## AlN, Be replacing Al, lowest-energy configuration for each charge state
HSE06 results
remark: not checked against measurements
lowest principal value of the elastic dipole (positive if it expands the crystal) (charge 0): -3.5 eV
middle principal value of the elastic dipole (positive if it expands the crystal) (charge 0): -3.5 eV
highest principal value of the elastic dipole (positive if it expands the crystal) (charge 0): -0.7 eV